First-principles data

formula, system, theory, remark, lower bound on log10 of the TiN(100):SiO₂ uptake-rate ratio at 350 °C, upper limit of log10 of the uptake rate on TiN(100) over that on SiO₂ at 350 °C
bare TiN(100) versus amorphous SiO₂ with 4.1 OH per nm², "initial uptake of (cyclopentadienyl)trimethoxohafnium with no inhibitor, precursor partial pressure 10 Pa", transition-state theory on rev-vdW-DF2//r2SCAN+rVV10 (no better than guessing on published processes), "this method missed its lab check on sticking probabilities; first steps on ideal surfaces, not a film's selectivity; one patch of a glass that a learned potential made; the limits are for a further step that takes 1 s or no time; the slab has a lower form; this approach missed its lab check on selectivity; uptake on TiN(100) may be too high", -3.0, 1.6